{"formula": "Ta2Si", "sg": "P-3m1", "xc": "MACE-MPA-0 (machine-learned potential)", "mean atomic volume [A^3/atom]": 16.9}
{"formula": "Co2AgCu", "sg": "P2/m", "xc": "PET-OMat-S (machine-learned potential)", "mean atomic volume [A^3/atom]": 12.9}
{"formula": "CoRuCu", "sg": "I4mm", "xc": "PBE", "mean atomic volume [A^3/atom]": 12.2}
{"formula": "Ag3Zn3Ge2", "sg": "Pmm2", "case": "+2.4% biaxial strain in the (001) plane", "xc": "r2SCAN", "electronic DOS in a window of about ±0.2 eV centered on the Fermi energy [states/eV per atom]": 0.330, "strain energy Es [meV per atom]": 3.718, "half-trace of the in-plane stress tensor (compression negative) [GPa]": 1.230}
{"formula": "Mg2SnSiO6", "sg": "R3", "case": "on the lattice of Mg2GeSiO6", "xc": "r2SCAN", "calculated E_gap [eV]": 4.61}
{"formula": "Al4Se3Te3", "sg": "P2/m", "xc": "PBE+D3(BJ)", "mean atomic volume [A^3/atom]": 24.0}
{"formula": "ScAl3O6", "sg": "Cm", "case": "on the lattice of GaAl3O6", "xc": "PBEsol", "calculated E_gap [eV]": 3.86}
{"formula": "MgCdSn2O6", "sg": "R3", "case": "-0.5% biaxial strain in the (0001) plane", "xc": "PBEsol", "(0001) out-of-plane strain [%]": 0.458}
{"formula": "MnP-type CrP", "xc": "PBE", "electronic DOS in a window of about ±0.2 eV centered on the Fermi energy [states/eV per atom]": 0.873}
{"formula": "millerite (NiS)", "sg": "R3m", "case": "+2% biaxial strain in the (0001) plane, other dimensions held", "xc": "RPBE", "electronic DOS in a window of about ±0.2 eV centered on the Fermi energy [states/eV per atom]": 0.505}
{"formula": "wurtzite BP", "xc": "HSE06", "calculated E_gap [eV]": 1.93, "measured": "BP (F-43m): band gap = 2.02 eV"}
{"formula": "NaSbCl2I2", "sg": "P3m1", "case": "on the lattice of AgSbCl2I2", "xc": "PBE+D3(BJ)", "average distance from each atom to its closest neighbor [Å]": 2.879, "avg. NN distance at the Na site (6 neighbors) [Å]": 2.992}